beta-gallium oxide (No. 12), Ga-site K, 6-coordinate Ga site, mean Ga–O bond length 2.00 Å, spin-only moments 1 μB (charge -1) and 0 μB (charge -2) by DFT (r2SCAN) (remark: one charge is never the lowest (negative U); such energies were too low in their lab check) => vertical emission energy if radiative (electron capture at charge -1) 1.13 eV, vertical photoionization energy (electron release from charge -2) 2.69 eV
3C-SiC (F-43m), Fe on Si's site, net spin 3 μB at charge +1 and 4 μB at charge 0 by DD-r2SCAN (remark: such values missed their lab check) => vertical emission energy if radiative (electron capture at charge +1) 1.61 eV, vertical photoionization energy (electron release from charge 0) 2.19 eV, vertical emission energy if radiative (hole capture at charge 0) 0.42 eV, vertical photoionization energy (hole release from charge +1) 1.00 eV
β-Si3N4 (P63/m), B on Si's site next to C on N's site, on the N site with 3 Si neighbours at a mean 1.73 Å, net spin 0 μB at charge +2 and 1 μB at charge +1 by hybrid DFT (HSE06) (remark: such energies were too low in their lab check) => vertical emission energy if radiative (electron capture at charge +2) 3.52 eV, vertical photoionization energy (hole release from charge +2) 2.25 eV
IGZO (No. 10), O–Al defect pair (Oᵢ–Al(Ga)), ordered cations, spin moment of 1 μB in the +1 charge state and 0 μB in the 0 charge state by HISS (remark: such values missed their lab check) => vertical emission energy if radiative (electron capture at charge +1) 1.18 eV, vertical photoionization energy (hole release from charge +1) 2.86 eV
wurtzite gallium nitride (No. 186), vacancy–Zn defect pair (V(N)–Zn(Ga)), total magnetization (μB): 0 for q = +2, 1 for q = +1 by HISS (remark: one charge is never the lowest (negative U); such values missed their lab check) => vertical emission energy if radiative (electron capture at charge +2) 1.60 eV, vertical photoionization energy (electron release from charge +1) 3.59 eV, vertical emission energy if radiative (hole capture at charge +1) 0.47 eV, vertical photoionization energy (hole release from charge +2) 2.46 eV
wurtzite aluminum nitride (No. 186), Al-site Ag, total magnetization (μB): 2 for q = 0, 1 for q = -1 by DD-r2SCAN (remark: such values missed their lab check) => vertical emission energy if radiative (electron capture at charge 0) 3.89 eV, vertical photoionization energy (electron release from charge -1) 4.98 eV, vertical emission energy if radiative (hole capture at charge -1) 1.67 eV, vertical photoionization energy (hole release from charge 0) 2.75 eV
HZO (No. 7), O-site N, on the O site with 2 Hf + 2 Zr neighbours at a mean 2.19 Å, and after electron capture on the O site with 2 Hf + 2 Zr neighbours at a mean 2.19 Å, net spin 0 μB at charge +5 and 1 μB at charge +4, metastable at charge +4 by HISS (remark: it has rearranged away from the named sites; one charge is never the lowest (negative U); an unsure charge correction; a lower structure may be missing; the host also self-traps holes; such values missed their lab check) => vertical emission energy if radiative (hole capture at charge +4) 3.06 eV, vertical photoionization energy (hole release from charge +5) 5.91 eV
A-lanthanum oxide, La-site Si, total magnetic moment 1 μB for q = 0 and 0 μB for q = -1, metastable configuration at q = -1 by DD-r2SCAN (remark: one charge is never the lowest (negative U); depends on the cell's size; the host also self-traps holes; such values missed their lab check) => vertical emission energy if radiative (hole capture at charge -1) 4.66 eV
diamond cubic silicon (No. 227), Pt–In defect pair (Pt(Si)–In(Si)), total magnetization (μB): 0 for q = +1, 1 for q = 0 by hybrid DFT (HSE06) (remark: such energies were too low in their lab check) => vertical emission energy if radiative (electron capture at charge +1) 0.59 eV, vertical photoionization energy (electron release from charge 0) 0.88 eV, vertical emission energy if radiative (hole capture at charge 0) 0.26 eV, vertical photoionization energy (hole release from charge +1) 0.55 eV
α-quartz silica (No. 154), Sn–S defect pair (Sn(Si)–S(O)), total magnetization (μB): 1 for q = +1, 0 for q = 0 by DFT (r2SCAN) (remark: such energies were too low in their lab check) => vertical emission energy if radiative (electron capture at charge +1) 4.86 eV, vertical photoionization energy (hole release from charge +1) 1.74 eV
rutile (titanium dioxide), Ti-site Rh, total magnetization (μB): 1 for q = 0, 0 for q = -1 by DD-r2SCAN (remark: depends on the cell's size; such values missed their lab check) => vertical emission energy if radiative (electron capture at charge 0) 1.51 eV, vertical photoionization energy (electron release from charge -1) 2.84 eV
zinc-blende SiGe (F-43m), B on Si's site next to a vacancy of Si, an ordered alloy, net spin 2 μB at charge -1 and 1 μB at charge -2 by hybrid DFT (HSE06) (remark: the spin is unsure; the pair isn't bound at some charges; such energies were too low in their lab check) => vertical emission energy if radiative (electron capture at charge -1) 0.13 eV, vertical photoionization energy (electron release from charge -2) 0.48 eV, vertical emission energy if radiative (hole capture at charge -2) 0.61 eV, vertical photoionization energy (hole release from charge -1) 0.97 eV
cubic yttrium oxide (No. 206), Y-site Ni, 6-fold O-coordinated Y site, mean distance 2.28 Å, total magnetic moment 1 μB for q = -2 and 0 μB for q = -3, metastable configuration for q = -3 by DFT (r2SCAN) (remark: it has rearranged away from the named sites; a lower electronic state was found; the host also self-traps holes; such energies were too low in their lab check) => vertical emission energy if radiative (hole capture at charge -3) 3.15 eV
zinc-blende gallium arsenide, vacancy–O defect pair (V(Ga)–O(As)), total magnetization (μB): 2 for q = 0, 1 for q = -1 by DD-r2SCAN (remark: such values missed their lab check) => vertical emission energy if radiative (electron capture at charge 0) 0.88 eV, vertical photoionization energy (hole release from charge 0) 0.47 eV
B1 magnesium oxide, Mg-site Ge, total magnetization (μB): 1 for q = +1, 0 for q = 0 by DFT (r2SCAN) (remark: one charge is never the lowest (negative U); such energies were too low in their lab check) => vertical emission energy if radiative (electron capture at charge +1) 1.21 eV, vertical photoionization energy (electron release from charge 0) 4.20 eV, vertical emission energy if radiative (hole capture at charge 0) 1.49 eV, vertical photoionization energy (hole release from charge +1) 4.48 eV
monoclinic zirconia, Zr-site Sc, total magnetization (μB): 1 for q = 0, 0 for q = -1 by hybrid DFT (HSE06) (remark: the same atoms are lower as another defect; such energies were too low in their lab check) => vertical emission energy if radiative (electron capture at charge 0) 3.37 eV
α-Al2O3 (R-3c), As on O's site, net spin 1 μB at charge +4 and 0 μB at charge +3 by DFT (r2SCAN) (remark: it has rearranged away from the named sites; an unsure charge correction; such energies were too low in their lab check) => vertical emission energy if radiative (electron capture at charge +4) 3.31 eV, vertical photoionization energy (electron release from charge +3) 6.43 eV, vertical emission energy if radiative (hole capture at charge +3) 0.72 eV, vertical photoionization energy (hole release from charge +4) 3.84 eV
BN (F-43m), Co on B's site, net spin 2 μB at charge 0 and 3 μB at charge -1 by HISS (remark: such values missed their lab check) => vertical emission energy if radiative (electron capture at charge 0) 3.74 eV, vertical photoionization energy (electron release from charge -1) 4.90 eV, vertical emission energy if radiative (hole capture at charge -1) 1.75 eV, vertical photoionization energy (hole release from charge 0) 2.92 eV
bixbyite indium oxide (No. 206), In-site Na, 6-coordinate In site, mean In–O bond length 2.19 Å, spin-only moments 1 μB (charge +1) and 0 μB (charge 0) by HISS (remark: the same atoms are lower as another defect; such values missed their lab check) => vertical emission energy if radiative (electron capture at charge +1) 1.21 eV, vertical photoionization energy (electron release from charge 0) 3.42 eV
polar orthorhombic hafnium oxide (No. 29), O-site N, 4-coordinate O site, mean O–Hf bond length 2.18 Å, spin-only moments 0 μB (charge +7) and 1 μB (charge +6) by DD-r2SCAN (remark: it has rearranged away from the named sites; a lower electronic state was found; one charge is never the lowest (negative U); an unsure charge correction; a lower structure may be missing; such values missed their lab check) => vertical emission energy if radiative (electron capture at charge +7) 1.21 eV, vertical photoionization energy (hole release from charge +7) 5.67 eV
rhombohedral perovskite lanthanum aluminate, Al-site Cu, total magnetization (μB): 2 for q = 0, 1 for q = -1 by HISS (remark: such values missed their lab check) => vertical emission energy if radiative (electron capture at charge 0) 2.79 eV, vertical photoionization energy (electron release from charge -1) 5.10 eV, vertical emission energy if radiative (hole capture at charge -1) 1.06 eV, vertical photoionization energy (hole release from charge 0) 3.37 eV
zinc-blende GaP (F-43m), Sb on Ga's site, net spin 1 μB at charge +1 and 0 μB at charge 0 by DFT (r2SCAN) (remark: such energies were too low in their lab check) => vertical emission energy if radiative (electron capture at charge +1) 0.54 eV, vertical photoionization energy (electron release from charge 0) 1.00 eV, vertical emission energy if radiative (hole capture at charge 0) 0.85 eV, vertical photoionization energy (hole release from charge +1) 1.31 eV
alpha-calcium fluoride, F-site O, total magnetization (μB): 1 for q = 0, 0 for q = -1 by HISS (remark: such values missed their lab check) => vertical emission energy if radiative (electron capture at charge 0) 3.35 eV, vertical photoionization energy (electron release from charge -1) 7.40 eV, vertical emission energy if radiative (hole capture at charge -1) 3.20 eV, vertical photoionization energy (hole release from charge 0) 7.24 eV
wurtzite ZnO (P63mc), C on O's site, net spin 3 μB at charge +1 and 2 μB at charge 0 by DFT (r2SCAN) (remark: one charge is never the lowest (negative U); such energies were too low in their lab check) => vertical emission energy if radiative (electron capture at charge +1) 0.15 eV, vertical photoionization energy (hole release from charge +1) 1.11 eV